Simulation summary

monoclinic HfO2 (space group P21/c), Rh on Hf's site, net spin 0 μB at charge -3 and 1 μB at charge -4, in a metastable form at charge -3 by DD-r²SCAN (remark: a lower electronic state was found; one charge is never the lowest (negative U); such values missed their lab check) => relaxation energy in charge state -3, from the equilibrium geometry of charge state -4 1.43 eV, Huang–Rhys factor in charge state -3, starting from the geometry of charge state -4 40, energy of the effective phonon mode at charge -3, 1D configuration coordinate for the -3/-4 transition 31 meV, relaxation energy in charge state -4, from the equilibrium geometry of charge state -3 1.55 eV, Huang–Rhys factor in charge state -4, starting from the geometry of charge state -3 51, energy of the effective phonon mode at charge -4, 1D configuration coordinate for the -3/-4 transition 27 meV
wurtzite GaN (space group P63mc), Ru on Ga's site, net spin 3 μB at charge 0 and 4 μB at charge -1, in a metastable form at charge 0 by HSE (remark: a lower electronic state was found; the spin is unsure; such values missed their lab check) => relaxation energy in charge state 0, from the equilibrium geometry of charge state -1 0.69 eV, Huang–Rhys factor in charge state 0, starting from the geometry of charge state -1 23, energy of the effective phonon mode at charge 0, 1D configuration coordinate for the 0/-1 transition 26 meV, relaxation energy in charge state -1, from the equilibrium geometry of charge state 0 0.77 eV, Huang–Rhys factor in charge state -1, starting from the geometry of charge state 0 24, energy of the effective phonon mode at charge -1, 1D configuration coordinate for the 0/-1 transition 28 meV
diamond-cubic Ge (space group Fd-3m), Co on Ge's site, net spin 1 μB at charge 0 and 2 μB at charge -1 by HSE (remark: may be a broken-symmetry spin state; depends on the cell's size; such values missed their lab check) => relaxation energy in charge state 0, from the equilibrium geometry of charge state -1 0.03 eV, Huang–Rhys factor in charge state 0, starting from the geometry of charge state -1 3.1, energy of the effective phonon mode at charge 0, 1D configuration coordinate for the 0/-1 transition 8 meV, relaxation energy in charge state -1, from the equilibrium geometry of charge state 0 0.03 eV, Huang–Rhys factor in charge state -1, starting from the geometry of charge state 0 3.4, energy of the effective phonon mode at charge -1, 1D configuration coordinate for the 0/-1 transition 10 meV
beta-Si3N4, Hg on the Si site, overall spin moment 2 μB when the defect charge is 0, 1 μB when it is -1 by DD-r²SCAN (remark: such values missed their lab check) => relaxation energy in charge state 0, from the equilibrium geometry of charge state -1 0.63 eV, Huang–Rhys factor in charge state 0, starting from the geometry of charge state -1 25, energy of the effective phonon mode at charge 0, 1D configuration coordinate for the 0/-1 transition 18 meV, relaxation energy in charge state -1, from the equilibrium geometry of charge state 0 0.77 eV, Huang–Rhys factor in charge state -1, starting from the geometry of charge state 0 28, energy of the effective phonon mode at charge -1, 1D configuration coordinate for the 0/-1 transition 21 meV
low quartz (SiO2), Fe in an interstitial position, net spin moment: 3 μB for charge -1, 2 μB for charge -2, metastable defect configuration for charge -1 by DD-r²SCAN (remark: such values missed their lab check) => relaxation energy in charge state -1, from the equilibrium geometry of charge state -2 1.38 eV, Huang–Rhys factor in charge state -1, starting from the geometry of charge state -2 53, energy of the effective phonon mode at charge -1, 1D configuration coordinate for the -1/-2 transition 21 meV, relaxation energy in charge state -2, from the equilibrium geometry of charge state -1 1.47 eV, Huang–Rhys factor in charge state -2, starting from the geometry of charge state -1 63, energy of the effective phonon mode at charge -2, 1D configuration coordinate for the -1/-2 transition 19 meV
alpha-Al2O3 (space group R-3c), Se on O's site, net spin 1 μB at charge +1 and 0 μB at charge 0 by HSE (remark: one charge is never the lowest (negative U); such values missed their lab check) => relaxation energy in charge state +1, from the equilibrium geometry of charge state 0 1.14 eV, Huang–Rhys factor in charge state +1, starting from the geometry of charge state 0 16, energy of the effective phonon mode at charge +1, 1D configuration coordinate for the +1/0 transition 59 meV, relaxation energy in charge state 0, from the equilibrium geometry of charge state +1 1.22 eV, Huang–Rhys factor in charge state 0, starting from the geometry of charge state +1 17, energy of the effective phonon mode at charge 0, 1D configuration coordinate for the +1/0 transition 63 meV
Si-I, B at a substitutional site adjacent to Zn at a substitutional site, overall spin moment 1 μB when the defect charge is 0, 0 μB when it is -1 by HSE (remark: the spin is unsure; from an extrapolated curve; such values missed their lab check) => relaxation energy in charge state 0, from the equilibrium geometry of charge state -1 0.12 eV, Huang–Rhys factor in charge state 0, starting from the geometry of charge state -1 5.0
4H-SiC (space group P6_3mc), O on the C site, C(h) site, total magnetization 0 μ_B (q = +2) and 1 μ_B (q = +1) by HSE (remark: such values missed their lab check) => relaxation energy in charge state +2, from the equilibrium geometry of charge state +1 0.69 eV, Huang–Rhys factor in charge state +2, starting from the geometry of charge state +1 17, energy of the effective phonon mode at charge +2, 1D configuration coordinate for the +2/+1 transition 38 meV, relaxation energy in charge state +1, from the equilibrium geometry of charge state +2 0.40 eV, Huang–Rhys factor in charge state +1, starting from the geometry of charge state +2 8.7, energy of the effective phonon mode at charge +1, 1D configuration coordinate for the +2/+1 transition 40 meV